{"compound": "delafossite CuLaO2", "space_group": "#166", "method": "HSE06+D3", "calculated E_gap [eV]": 3.92}
{"compound": "Ca3N", "space_group": "P-3m1", "method": "r²SCAN+rVV10", "formation energy per atom [eV atom⁻¹]": -0.66}
{"compound": "Mn3GeC", "space_group": "Pm-3m", "method": "r²SCAN", "net magnetization [μB/atom]": 0.00}
{"compound": "Fe2Mo3O12", "space_group": "Pbcn", "method": "r²SCAN+U+rVV10", "lowest optical phonon frequency at Γ [cm-1]": 22}
{"compound": "lanthanum iridium boride La2Ir5B4", "space_group": "#69", "method": "r²SCAN, with independent particles", "k (film, λ = 193 nm)": 2.03, "film refractive index at 193 nm": 2.16, "thickness giving an optical density (OD) of 3 at a wavelength of 193 nm [nm]": 52}
{"compound": "yttrium gold antimonide Y3Au3Sb4", "space_group": "#220", "method": "PBEsol, on the structure from r²SCAN0, of the electrons alone, at long wavelengths", "refractive index n (PBEsol)": 5.097, "Δn (PBEsol)": 0.000}
{"compound": "(103) CuLaOS surface", "space_group": "#129", "method": "r²SCAN+rVV10", "surface energy σ [J m-2]": 0.99}
{"compound": "Ti2PdC", "space_group": "P63/mmc", "method": "r²SCAN", "cell volume per atom [Å^3/atom]": 13.1}
{"compound": "ThNiSn intermetallic", "space_group": "#216", "method": "r²SCAN+rVV10", "G-modulus [GPa]": 54, "Young's modulus [GPa]": 140}
{"compound": "scandium iron silicide ScFe4Si2", "space_group": "#58", "method": "r²SCAN", "G-modulus [GPa]": 81, "Young's modulus [GPa]": 204}
{"compound": "Fe7Co intermetallic", "space_group": "#123", "method": "r²SCAN, with independent particles", "k (film, λ = 365 nm)": 2.85, "film refractive index at 365 nm": 2.97}
{"compound": "Mo2Cs3O7Br", "space_group": "#194", "method": "r²SCAN with the gap of HSE06, with independent particles", "k (film, λ = 532 nm)": 0.00, "film refractive index at 532 nm": 1.87}